electron-impact dissociative attachment of TeCl4 gas forming TeCl3 and Cl⁻ by PBE0-D3(BJ)//ωB97X-D3(BJ) (remark: not checked against measurements) => thermochemical threshold at 0 K -1.05 eV
gas-phase dissociative ionization e⁻ + Rh(Me-amd) → Rh + Me-amd⁺ (rearranged) + 2 e⁻, Me-amd: N,N'-dimethylacetamidinato by ωB97M-V//ωB97X-D3(BJ) (remark: not checked against measurements; a ground state's spin is unsure; an atom's spin-orbit lowering may be too small) => thermochemical threshold at 0 K 11.19 eV
gas-phase dissociative electron attachment e⁻ + Ti(NMe2)2 → Ti(NMe2) + NMe2⁻ by ωB97M-V//ωB97X-D3(BJ) (remark: not checked against measurements; a ground state's spin is unsure) => thermochemical threshold at 0 K 2.99 eV
gas-phase ion-pair formation e⁻ + GaMe2(SiCl3) → GaMe2⁺ + SiCl3⁻ + e⁻ by B2GP-PLYP-D3(BJ)//ωB97X-D3(BJ) (remark: not checked against measurements) => thermochemical threshold at 0 K 6.17 eV
gas-phase dissociative electron attachment e⁻ + InHEt → InEt⁻ + H by ωB97M-V//ωB97X-D3(BJ) (remark: not checked against measurements) => thermochemical threshold at 0 K 1.31 eV
the gas-phase dissociative ionization e⁻ + AlH3(OMe2) → AlH2(OMe2)⁺ + H + 2 e⁻ by r²SCAN-D4//ωB97X-D3(BJ) (remark: not checked against measurements) => thermochemical threshold at 0 K 8.95 eV
gas-phase dissociative electron attachment e⁻ + Ni(MeCp) → Ni + MeCp⁻ by r²SCAN-D4//ωB97X-D3(BJ) (remark: not checked against measurements; an electronic state is unsure) => thermochemical threshold at 0 K 1.12 eV
the gas-phase dissociative ionization e⁻ + WO(NMe2)2 → WO(NMe2)⁺ + NMe2 + 2 e⁻ by ωB97M-V//ωB97X-D3(BJ) (remark: not checked against measurements; a ground state's spin is unsure; spin-contaminated) => thermochemical threshold at 0 K 11.39 eV
dissociative (e,2e) reaction of gas-phase MoCl2(CO) leading to neutral MoCl(CO) and the Cl⁺ ion by B2GP-PLYP-D3(BJ)//ωB97X-D3(BJ) (remark: not checked against measurements; a ground state's spin is unsure) => thermochemical threshold at 0 K 16.44 eV
the gas-phase ion-pair formation e⁻ + Ti(NCO)(OMe)3 → Ti(NCO)(OMe)2⁺ + OCH3⁻ + e⁻ by B2GP-PLYP-D3(BJ)//ωB97X-D3(BJ) (remark: not checked against measurements) => thermochemical threshold at 0 K 9.72 eV
W⁻ formation from gaseous W(PH3) by electron attachment with loss of neutral PH3 by ωB97M-V//ωB97X-D3(BJ) (remark: not checked against measurements; includes a large, rough spin-orbit shift; a ground state's spin is unsure; the neutral has a lower form) => thermochemical threshold at 0 K -0.09 eV
electron-impact dissociative attachment of CHFClBr gas forming CFClBr and H⁻ by PBE0-D3(BJ)//ωB97X-D3(BJ) (remark: not checked against measurements) => thermochemical threshold at 0 K 3.34 eV
gas-phase dissociative ionization e⁻ + InMe2(NEt2) → InMe2⁺ + NEt2 + 2 e⁻ by B2GP-PLYP-D3(BJ)//ωB97X-D3(BJ) (remark: not checked against measurements) => thermochemical threshold at 0 K 8.50 eV
gas-phase DEA reaction CoOCl2 + e⁻ → CoOCl⁻ + Cl by CCSD(T)//ωB97X-D3(BJ) (remark: not checked against measurements; some of this molecule's thresholds have a large triples correction) => thermochemical threshold at 0 K -0.94 eV
gas-phase DEA reaction AlHI2 + e⁻ → AlHI⁻ + I by PBE0-D3(BJ)//ωB97X-D3(BJ) (remark: not checked against measurements) => thermochemical threshold at 0 K 1.65 eV
the gas-phase dissociative electron attachment e⁻ + GaMe3(NH3) → GaMe2(NH3)⁻ (as loosely held pieces) + CH3 by ωB97M-V//ωB97X-D3(BJ) (remark: not checked against measurements) => thermochemical threshold at 0 K 2.68 eV
the gas-phase dissociative ionization e⁻ + GeH3I → GeH2I⁺ + H + 2 e⁻ by PBE0-D3(BJ)//ωB97X-D3(BJ) (remark: not checked against measurements) => thermochemical threshold at 0 K 11.01 eV
dissociative (e,2e) reaction of gas-phase MgBr(NH2) leading to neutral Mg(NH2) and the Br⁺ ion by B2GP-PLYP-D3(BJ)//ωB97X-D3(BJ) (remark: not checked against measurements) => thermochemical threshold at 0 K 15.86 eV
gas-phase ion-pair formation e⁻ + GaBr3(PMe3) → GaBr3⁻ + PMe3⁺ + e⁻ by B2GP-PLYP-D3(BJ)//ωB97X-D3(BJ) (remark: not checked against measurements) => thermochemical threshold at 0 K 7.36 eV
gas-phase dissociative electron attachment e⁻ + SbMe2(iPr) → SbMe2⁻ + iPr by CCSD(T)//ωB97X-D3(BJ) (remark: not checked against measurements) => thermochemical threshold at 0 K 1.38 eV
gas-phase electron-impact dissociative ionization ZnCl(NC4H8) + e⁻ → NC4H8⁺ (rearranged) + ZnCl + 2e⁻, ligand: pyrrolidino by r²SCAN-D4//ωB97X-D3(BJ) (remark: not checked against measurements) => thermochemical threshold at 0 K 7.97 eV
dissociative electron capture by CF3CH=CHF in the gas phase to give CF3CCHF⁻ and atomic hydrogen, parent molecule: (E)-1,3,3,3-tetrafluoropropene by ωB97M-V//ωB97X-D3(BJ) (remark: not checked against measurements) => thermochemical threshold at 0 K 2.28 eV
gas-phase ion-pair formation e⁻ + HfH(iPr)3 → Hf(iPr)3⁺ (rearranged) + H⁻ + e⁻ by r²SCAN-D4//ωB97X-D3(BJ) (remark: not checked against measurements) => thermochemical threshold at 0 K 7.69 eV
reaction MnBr3(g) + e⁻ → MnBr2⁺(g) + Br⁻(g) + e⁻ by PBE0-D3(BJ)//ωB97X-D3(BJ) (remark: not checked against measurements) => thermochemical threshold at 0 K 8.14 eV
the gas-phase dissociative ionization e⁻ + MoMeCl3 → MoMeCl2⁺ + Cl + 2 e⁻ by CCSD(T)//ωB97X-D3(BJ) (remark: not checked against measurements) => thermochemical threshold at 0 K 12.11 eV
gas-phase dissociative electron attachment e⁻ + Ge(hmds) → Ge⁻ + hmds, hmds: bis(trimethylsilyl)amido by ωB97M-V//ωB97X-D3(BJ) (remark: not checked against measurements) => thermochemical threshold at 0 K 2.58 eV
BiI2⁺ + I + 2e⁻ channel in electron ionization of gaseous BiI3 by CCSD(T)//ωB97X-D3(BJ) (remark: not checked against measurements) => thermochemical threshold at 0 K 9.50 eV
gas-phase DEA reaction GeH3(SH) + e⁻ → GeH2(SH)⁻ + H by r²SCAN-D4//ωB97X-D3(BJ) (remark: not checked against measurements) => thermochemical threshold at 0 K 1.32 eV
the gas-phase dissociative electron attachment e⁻ + HfO(OH) → HfO⁻ + OH by CCSD(T)//ωB97X-D3(BJ) (remark: not checked against measurements) => thermochemical threshold at 0 K 4.01 eV
the gas-phase ion-pair formation e⁻ + CH2ClBr → CH2Cl⁺ + Br⁻ + e⁻ by CCSD(T)//ωB97X-D3(BJ) (remark: not checked against measurements) => thermochemical threshold at 0 K 8.13 eV
dissociative (e,2e) reaction of gas-phase CrOCl2 leading to neutral CrCl2 and the O⁺ ion by PBE0-D3(BJ)//ωB97X-D3(BJ) (remark: not checked against measurements) => thermochemical threshold at 0 K 18.28 eV
the gas-phase dissociative electron attachment e⁻ + Mo(CO)3(PF3) → Mo(CO)3⁻ + PF3 by r²SCAN-D4//ωB97X-D3(BJ) (remark: not checked against measurements) => thermochemical threshold at 0 K 0.12 eV